B1WC predicts that a Zn substitutional on Li (ZnLi) in LiSr₂SiO₄F in P2₁/m (1 in 4) has a calculated widest band gap in the vicinity of the Fermi level of 3.268 eV, a calculated gap between the highest occupied and lowest unoccupied levels of 1.738 eV, a cell spin magnetic moment of 1 μB and a maximum local spin moment of 0.270 μB. HISS gives a S substitutional on I (SI) in a sheet of SrHI (1 in 8) (remark: doubtful) an ionization potential (IP) of 7.65 eV. MS-B86bl predicts that Hg3Te2Se in Pm (remark: doubtful: it includes the strain energy of another functional's geometry) has an E_form of -0.19 eV atom⁻¹. PBEsol predicts that the (010) intermetallic Au₆Ag₅Sn surface in C2/m (13.1 Å film) has a surface energy σ of 1.12 J m⁻². LDA gives As substituting for Se (site 4 of 4) in a sheet of ZrSn2S2Se4 (1 in 12) (remark: doubtful) a WF of 6.22 eV. HSE06 gives intermetallic ScRu₄Sn₆ in I-42m a DOS near EF (about ±0.4 eV) of 0.476 states/eV per atom. TASK predicts that the neutral Ga vacancy (VGa) in intermetallic Ti₃Pt₂Ga in P4/mmm (24-atom cell) has a DOS near EF (about ±0.4 eV) of 0.888 states/eV per atom. SCAN+rVV10 gives Hf substituting for Ti in Ti2WRu6Al3 in P-3m1 (1 in 6) (remark: doubtful: it includes the strain energy of another functional's geometry) a substitutional energy of 0.24 eV.